Calculated properties

amorphous SiO2 with 4.1 Si-CH3 per nm², Mo(CO)6 adsorbed, 1.45 nm² cell by transition-state theory on HSE06-D3(BJ)//r2SCAN+rVV10 (remark: not checked against measurements; one patch of a glass that a learned potential made; the slab may have a lower form) → E_a(molecular desorption, 250 °C) in the Arrhenius rate law 0.55 eV, base-10 logarithm of the rate constant for desorption of the intact molecule in s⁻¹ at 150 °C 10.2, base-10 logarithm of the rate constant for desorption of the intact molecule in s⁻¹ at 250 °C 11.5, base-10 logarithm of the rate constant for desorption of the intact molecule in s⁻¹ at 350 °C 12.3, base-10 logarithm of the rate constant for desorption of the intact molecule in s⁻¹ at 450 °C 12.9
β-Si₃N₄(0001) surface terminated with 6.0 OH nm⁻² and 6.0 NH nm⁻², butanal adsorbed, supercell area of 1.50 nm² by transition-state theory on optB88-vdW//r2SCAN+rVV10 (remark: not checked against measurements; the slab has a lower form) → E_a(molecular desorption, 250 °C) in the Arrhenius rate law 0.72 eV, base-10 logarithm of the rate constant for desorption of the intact molecule in s⁻¹ at 150 °C 8.1, base-10 logarithm of the rate constant for desorption of the intact molecule in s⁻¹ at 250 °C 9.8, base-10 logarithm of the rate constant for desorption of the intact molecule in s⁻¹ at 350 °C 10.9, base-10 logarithm of the rate constant for desorption of the intact molecule in s⁻¹ at 450 °C 11.6